r2SCAN+U shifted to the HSE06 gap predicts that NiCo₃O₈ in #12 has a refractive index extrapolated to infinite wavelength of 2.82, a high-frequency dielectric constant of 7.95, a RI at 589 nm of 3.16, a long-wavelength birefringence of 0.064, an optical anisotropy Δn (589 nm) of 0.051 and a direct-transition absorption onset at α = 1 × 10⁴ cm⁻¹ of 2.66 eV.

DFT (r2SCAN) gives Pd₃InO₆ in #65 a L* of 69, a CIELAB a* of -2, a color parameter b* of 3 and a chroma (C*ab) of 3.

hybrid DFT (HSE06) predicts that PbSc3(BO3)4 in R32 has a largest absolute integrated magnetization in any Pb atomic sphere of 0.17 Bohr magnetons.

DFT (r2SCAN) predicts that Y₇S₈ in #225 has a DOS(EF) of 0.32 per eV per atom.

DFT (r2SCAN) gives BaCu₆Al₁₂ in #166 a mean atomic volume of 17.2 Å3/atom.

r2SCAN+rVV10 predicts that Cs2Cu2PdBr6 in C2/m has a ΔE(VB1–VB2) of 0.02 eV.

DFT (r2SCAN) predicts that Pt₅SnGe in #123 has an ε″ (interband, 3 eV) of 15 and an ε″ (interband, 5 eV) of 7.1.

DFT (r2SCAN) predicts that K₂CdAu₄S₄ in #72 has a S 3p electron count per atom (filled states) of 4.9 and an occupied S 3p band centre relative to the VBM of -2.82 eV.

r2SCAN+rVV10 gives Fr₂AgI₅ in #69 an average Bader volume per Fr atom of 45.2 Å3, an average Bader volume per Ag atom of 28.9 Å3 and an average Bader volume per I atom of 51.4 Å3.

DFT (r2SCAN) predicts that SrPdO₃ in #63 has a shear modulus G of 77.2 GPa, a modulus of elasticity of 198 GPa, a Poisson ratio of 0.28, a calculated density of 6.56 g/cm³, a bulk modulus (K) of 151 GPa and a universal anisotropy factor AU of 0.45.

DFT (r2SCAN) gives CePdAl in #189 a spectral extent of optical hyperbolicity of 0.00 eV and a mean ε2 over 800–2500 nm (interband only, no Drude term) of 39.

r2SCAN+rVV10 predicts that Ge2IF3 in C2221 has an electron effective mass along the c axis of 0.59 mₑ, an electron effective mass along a of 0.70 mₑ and an electron effective mass along the b axis of 4.6 mₑ.